Task: estimate the BEEF-vdW (VASP, free layers: 2, k points: 12, layers: 4) result for oxygen on a -0.5% strained aluminum (111) surface with a layer of silver just beneath the top atomic layer.
Answer: energy of adsorption of oxygen at 1/4 ML surface coverage -4.22 eV, ΔE_ads(O, 1/4 → 1/2 ML) -4.63 eV, differential O chemisorption energy (1/2 → 1 ML) -5.04 eV, work function shift at 1/4 ML coverage 0.05 eV and perpendicular O vibrational frequency at 1/4 ML 379 cm^-1